Formula  Symmetry  Case  Method  E_sol(Tc_Nb) [eV]  ΔH_sol(Tc on Nb site) at saturation [eV]  Volume change per Tc atom substituting for Nb [Å3]  Solute–vacancy binding energy of Tc substituting for Nb [eV]
β-Nb2N  P-31m, trigonal  dilute Tc solute  r²SCAN  1.11  1.48  -2.8  0.78